Simulation summary

Task: estimate the HISS result for a near-interfacial C atom occupying one Si site in a stack of SiO2 on the polar planes of 4H-SiC (C-coordinated site (CN = 4) in 4H-SiC, d = 1.4 Å from interface 2, (000-1) C face in contact with SiO2) (remark: one site in one model; one charge is only metastable; includes a wider rearrangement of the stack; the same calculation in HSE06 missed its lab check).
Answer: ε(0/-2) − E_VBM, 4H-SiC 3.93 eV and ε(-1/-2) − E_VBM, 4H-SiC 3.91 eV